Ru2BiO6 (P-31m), (11-20) surface, 10.4 Å film | mBEEF | calculated E_g: 0.0 eV